DFT results

Formula & Case & Theory & Reacting Co-C bond length in reactant 1 [angstrom] & Co–C Mayer bond order in the first reactant (reacting bond) & Hirshfeld atomic charge on cobalt in reactant 1 [e] & Length of the Si-Si bond of the second reactant that undergoes reaction [angstrom] & Si–Si Mayer BO (reacting bond of reactant 2) & net atomic charge of the reacting Si in reactant 2 by Hirshfeld partitioning [e] \\
\hline
gas-phase reaction CoCp2 + Si(OH)3(Si(OH)3) → Co(Si(OH)3)Cp + Si(OH)3(cyclo[CHCHCHCHCH]) & second reactant: a molecular model of an oxygen vacancy, which is an Si-Si bond; surface modeled: silica & ωB97X-D3(BJ) & 2.08 & 2.18 & 0.12 & 2.32 & 0.88 & 0.42 \\